Calculated properties

NiRh₂B₂ (nickel rhodium boride) in C2/c, No. 15 was studied in DFT (r2SCAN) (remark: metallic, and in good metals electrons carry most of the heat), where its Pugh's ductility index (B/G) equals 3.85, its speed of longitudinal sound waves equals 5.67 km/s, its speed of sound (transverse waves) equals 2.49 km/s, its vm equals 2.81 km/s, its Debye temperature θD equals 389 K and its theoretical minimum κL equals 1.3 W/m-K.
TiNbNi₂ intermetallic in P4/mmm, No. 123 was studied in DFT (r2SCAN), where its imaginary part of the dielectric constant due to interband transitions at 0.5 eV equals 54, its imaginary part of the dielectric constant due to interband transitions at 0.75 eV equals 46, its imaginary part of the dielectric constant due to interband transitions at 1 eV equals 46, its imaginary part of the dielectric constant due to interband transitions at 1.25 eV equals 35, its imaginary part of the dielectric constant due to interband transitions at 1.5 eV equals 26 and its imaginary part of the dielectric constant due to interband transitions at 2 eV equals 13.
Within r2SCAN+U+rVV10 shifted to the HSE06 gap, CeFeBr₆ (cerium iron bromide) in P3̄1m, No. 162 is found to have a calculated E_onset − Eg of 0.09 eV, a photon energy at which the direct absorption coefficient reaches 10 μm⁻¹ of 2.40 eV, a direct absorption coefficient at 589 nm of 1.8 per μm and an ideal solar cell efficiency for a 0.5 μm thick absorber with direct absorption only of 19.1 %.
Within DFT (r2SCAN), RbKZnSn intermetallic in P2₁/m, No. 11 is found to have a number of 4p electrons per rubidium atom in filled states of 6.0, a band center ε_4p − E_VBM of occupied Rb states of -12.64 eV, a number of 3p electrons per potassium atom in filled states of 6.0, a band center ε_3p − E_VBM of occupied K states of -15.28 eV, a number of 3d electrons per zinc atom in filled states of 10 and a band center ε_3d − E_VBM of occupied Zn states of -7.14 eV.
KRuIrO₆ (potassium ruthenium iridium oxide) in P312, No. 149 was studied in DFT (r2SCAN), where its average volume per atom equals 15.2 Å³/atom.
Sc3MgNi4 in R-3m was studied in DFT (r2SCAN), where its position of the reflectivity dip equals 480 nm and its minimum reflectance of the dip equals 36 %.
Hf₆MnIn₂ intermetallic in P6̄2m, No. 189 was studied in r2SCAN + SOC, where its μ_orb of Mn (spins ∥ c) equals -0.042 Bohr magnetons and its local orbital moment on Mn for spin quantisation along the a axis equals -0.040 Bohr magnetons.
Tl₃La₂CeSe₆ (thallium lanthanum cerium selenide) in C2/m, No. 12 was studied in r2SCAN+rVV10, where its VB1–VB2 splitting in the spin channel of the VBM equals 0.63 eV and its ΔE to VB top of opposite spin equals 0.59 eV.